First-principles data

When an extra Sc atom in hydrogenated amorphous silicon carbide (SiC:H) with 42% H (mean over cells' lowest sites) is calculated with DD-PBE0 on r2SCAN geometries (remark: not checked against measurements; the glass is a bond-switching model; charge or spin leaves the guest in some cells; a charge between them is left out, as it didn't stay on the guest), the (+/3+) thermodynamic transition level above the valence band edge is 0.33 eV.

When In(CH3)3/Au(111) (clean surface) (coverage 0.86 per nm², reacted: split into InC2H6 (on Au) and CH3 (on Au), 1 In-C bond opened) is calculated with rev-vdW-DF2 (remark: the same calculation in r2SCAN+rVV10 missed its lab check; the real surface's reconstruction is left out; other products may be lower), the reactive adsorption energy relative to the gas-phase molecule (negative = exothermic) is -1.32 eV.

We ran r2SCAN on HSE06 geometries on a platinum dopant on an aluminum site (PtAl) in α-aluminium oxide [R-3c] (charge -2, spin 1/2, about C1 symmetry, nucleus: O with 3 Al at 1.81 to 1.84 Å and 1 Pt at 2.01 Å, 2.01 Å from the atom with the most spin) (remark: this charge is never the stable one; in a test radical the isotropic part was over 25% off the all-electron value) and found that its isotropic ¹⁷O hyperfine constant A_iso is -9.48 MHz and its anisotropic part b of the ¹⁷O hyperfine interaction (A∥ = a_iso + 2b) is -7.63 MHz.

When the recoil ejection of N from the surface of initially clean Cu(111) surface with N at a coverage of 13.7 × 10¹⁴ cm⁻² (nitrogen at the very top of the slab, attached through 4 N–Cu bonds, recoiling perpendicularly outward, 0 K, 0.66 nm² cell) is calculated with r2SCAN molecular dynamics (remark: not checked against measurements), the outward kinetic energy of escaped nitrogen (estimated, 8.225 eV recoil) is 2.29 eV.

We ran r2SCAN + Kubo-Greenwood on PBEsol geometries on antisite disorder in CoSi2 [Fm-3m] (long-range order parameter 0.74, where 1 is ordered and 0 random, begun with parallel moments, atoms at rest, averaged over directions) (remark: not checked against measurements; not fully relaxed; this functional tends to overestimate metals' moments) and found that its residual electrical resistivity of the up-spin subband alone (initial moments taken as spin up) is 220 uOhm cm and its ρ_0↓ (↓ = spin antiparallel to the starting moments) is 430 uOhm cm.

We ran HSE06 on F on O's site next to In on Hf's site in monoclinic HfO2 [P21/c] (in its lowest form at each charge) (remark: not checked against measurements) and found that its minimum eigenvalue of the elastic dipole tensor P(q = -2), electron chemical potential at the VBM (positive for a defect that expands the host) is 6.8 eV, its P_2 (principal elastic dipole components ordered P_1 ≤ P_2 ≤ P_3, positive = expansive), q = -2, E_F = E_VBM is 9.0 eV and its largest principal value of the elastic dipole tensor in charge state -2 with the Fermi level at the VBM (positive for lattice expansion) is 11.9 eV.

We ran HSE06 on a near-interface O vacancy with added NH, for a-HfO2 on a-SiO2 (within non-crystalline HfO2, 1.2 Å from interface no. 1) (remark: one site in one model; a nearby site is lower; a lower state of another sort isn't counted; a lower structure may be missing; not checked against measurements) and found that its energy of the passivating reaction with atom exchange against N2 and H2 molecules (negative when exothermic), Fermi level mid-gap in amorphous HfO2 is -1.30 eV and its passivation reaction energy using NH3 as the source and giving off H2 (negative for exothermic), with E_F at mid-gap of amorphous HfO2 is -0.19 eV.

When an In atom (with a share of the trapped electrons; neighbours O at 2.11, 2.17 and 2.18 Å; nearest metal In at 2.99 Å; 1.66 Å from the defect) at an O vacancy (charge 0; the missing O was bonded to 4 In; nearest metals In at 1.7 Å, In at 2.4 Å, In at 2.5 Å, In at 2.8 Å and Zn at 3.7 Å) in amorphous In-Zn oxide (In:Zn = 2:1) is calculated with HSE06 ΔSCF on r2SCAN geometries (remark: not checked against measurements; a learned potential made the glass; includes a lasting rearrangement of the glass), the In 3d BE shift vs. mean In BE of the defect-free film is -0.27 eV.

When one adsorbed Mg atom at an A-type step (square, {100}-like step face) on Mg(0001) is calculated with r2SCAN+rVV10, the relative energy of the lower-edge step site (terrace = 0) is -0.779 eV.

When a Zn atom (bonded to 4 O; 3.81 Å from the defect) at an O vacancy holding one H (charge -1; as H on metal; the missing O was bonded to 2 Ga and 1 Zn; nearest metals Ga at 1.4 Å, Zn at 1.9 Å, Ga at 2.3 Å, Ga at 3.0 Å and Zn at 3.4 Å) in amorphous InGaZnO4 (a-InGaZnO4) is calculated with r2SCAN (remark: such values missed their lab check; a learned potential made the glass; it may ionize in a larger cell; metals trap two of the electrons, and in HSE06 such forms are almost never as stable as charge +1), the ⁶⁷Zn quadrupole coupling constant (C_Q) is 27.5 MHz and the EFG asymmetry parameter η is 0.17.

When an O atom (bonded to 4 In; 2.82 Å from the defect) at an O vacancy holding one H (charge +1; as H on metal; the missing O was bonded to 4 In; nearest metals In at 2.0 Å, In at 2.3 Å, In at 2.4 Å, In at 2.8 Å and In at 4.0 Å) in amorphous In2O3 (a-In2O3) is calculated with r2SCAN (remark: such values missed their lab check; a learned potential made the glass), the ¹⁷O quadrupolar coupling constant C_Q is -2.29 MHz and the EFG asymmetry parameter η is 0.40.

We ran HSE06 on Hf on Si's site next to Zr on Si's site in alpha-quartz SiO2 [P3221] (charge -1, spin 1/2, about C1 symmetry, nucleus: O with 1 Hf at 1.92 Å and 1 Zr at 1.98 Å, 1.98 Å from the atom with the most spin) (remark: a lower, rearranged state exists) and found that its isotropic ¹⁷O hyperfine constant A_iso is -3.40 MHz, its anisotropic part b of the ¹⁷O hyperfine interaction (A∥ = a_iso + 2b) is -10.1 MHz, its Voronoi spin population of the atom is 0.081 electrons, its PAW-sphere s spin population of the atom is 0.001 electrons and its PAW-sphere p spin population of the atom is 0.029 electrons.

We ran LDA on an α-In2Se3-type monolayer of Ga2SSe2 (Se-Ga-S-Ga-Se from the bottom) (in a form that is polar, but stacked as AbBaC, on the polar form's lattice) (remark: not checked against measurements) and found that its energy relative to the polar form is 16.39 meV per 5-atom cell.

When an ordered monolayer of the carboxylic acid C13H26O2 (R-COOH → RCOO* + H*, R = dodecyl, H* on a surface anion) on bare rutile GeO2(110) (grafting density 2.8 molecules/nm², 1 per simulation cell) is calculated with BEEF-vdW on rev-vdW-DF2 geometries (remark: not checked against measurements; sensitive to the slab's thickness), the per-molecule reaction energy ΔE_r (from the uncoated surface and gaseous reactant, ΔE_r < 0 favorable) is -2.31 eV.

We ran HSE06 on r2SCAN geometries on an O atom (bonded to 1 In, 1 Ga and 2 Zn; 3.86 Å from the defect) at interstitial H (charge +1; as a hydroxyl; nearest metals Ga at 2.5 Å, Ga at 2.5 Å, Zn at 2.9 Å, In at 3.0 Å and In at 4.0 Å) in amorphous oxide with a metal composition of In:Ga:Zn = 1:2:1 (remark: such values missed their lab check; a learned potential made the glass; includes a lasting rearrangement of the glass; the sign means little, as η is near 1) and found that its ¹⁷O quadrupolar coupling constant C_Q is -3.65 MHz.

We ran HSE06 on r2SCAN+rVV10 geometries on Pca2₁ ZrO2 with 6.25% La on cation sites and 3.12% F on anion sites (zero external stress, single Zr30La2O62F2 SQS cell, lowest-lying free (unconstrained) switching path found, 32-f.u. cell) and found that its computed bandgap energy (at the transition state) is 5.66 eV.